Simulation summary

At the r2SCAN ΔSCF on r2SCAN+rVV10 geometries level, a Sn atom (in C2H7OSn; bonded to O and 2 C, and to O of the surface) of the adsorbed product of the step O-SnMe3* + H2O → O-SnMe2(OH)* + CH4 (earlier: SnMe4 binds at O-H and loses Me as CH4) on hydroxylated wurtzite ZnO(0001), with 5.6 bridging OH per nm² (coverage 0.92 per nm²) (remark: not checked against measurements; the slab has an unscreened polarization field; the product may have lower forms) shows a core-level Sn 3d5/2 binding-energy shift (relative to Sn bonded to 4 C in gaseous SnMe4) of -1.33 eV, an initial-state part of the Sn 3d5/2 shift (relative to Sn bonded to 4 C in gaseous SnMe4) of -0.31 eV and a final-state (screening) part of the Sn 3d5/2 shift (relative to Sn bonded to 4 C in gaseous SnMe4) of -1.02 eV.